{"formula": "Al1 Fe2", "sg": "I4/mmm, no. 139", "case": "(110) facet, 10.1 Å film", "xc": "hybrid DFT (HSE06)", "remark": "doubtful: it includes the strain energy of another functional's geometry", "surface energy [J/m²]": 1.84}
{"formula": "Au1 Se3 Sr1 Y1", "sg": "P21/m, no. 11", "case": "(010) facet, 10.2 Å film", "xc": "DFT (LDA)", "remark": "doubtful: it includes the strain energy of another functional's geometry", "surface energy [J/m²]": 0.81}
{"formula": "In2 Ni1 Y1", "sg": "Cmcm, no. 63", "case": "(001) facet, 7.3 Å film", "xc": "DFT (r2SCAN)", "surface energy [J/m²]": 1.38}
{"formula": "F1 La1 O3 Se1", "sg": "P21/m, no. 11", "case": "(010) facet, 14.7 Å film", "xc": "vdW-DF3-opt2", "remark": "doubtful: it includes the strain energy of another functional's geometry", "surface energy [J/m²]": 0.44}
{"formula": "PtAg3", "sg": "Pm-3m", "case": "(311) surface, 3.6 Å film", "xc": "DFT-PBEsol", "surface energy [J/m²]": 1.46}
{"formula": "Al4 Cu1 Ni1", "sg": "P-3m1, no. 164", "case": "(10-10) facet, 9.8 Å film", "xc": "EAM (force field)", "surface energy [J/m²]": 1.24}
{"formula": "Al2 P1 Zr6", "sg": "P-62m, no. 189", "case": "(10-10) facet, 13.0 Å film", "xc": "MACE-MPA-0 (machine-learned potential)", "surface energy [J/m²]": 1.70}
{"formula": "Fe4 Mn1", "sg": "I4/mmm, no. 139", "case": "(001) facet, 14.0 Å film", "xc": "PET-OMat-S (machine-learned potential)", "surface energy [J/m²]": 2.61}